| compound | space group | method | superconducting temperature by anisotropic Eliashberg theory [K] | experiment |
|---|---|---|---|---|
| SrRh2SbAs | I4mm | anisotropic Eliashberg theory in PBEsol | 1.9 | - |
| LaCuGeH | P-3m1 | anisotropic Eliashberg theory in PBEsol | 0.4 | - |
| Zr4CN3 | P4/mmm | anisotropic Eliashberg theory in PBEsol | 6.5 | - |
| calcium diazenide (CaN2) | I4/mmm | anisotropic Eliashberg theory in PBEsol | 1.1 | - |
| A15 triniobium tin | Pm-3n | anisotropic Eliashberg theory in PBEsol | 32.1 | superconducting temperature = 18.3 K (A15, record value) |
| LiNb2Se4 | R-3m | anisotropic Eliashberg theory in PBEsol | 2.8 | - |
| LiPtAl2 | Fm-3m | anisotropic Eliashberg theory in PBEsol | 0.0 | - |
| Ti6AuSb | Pm-3 | anisotropic Eliashberg theory in PBEsol | 0.3 | - |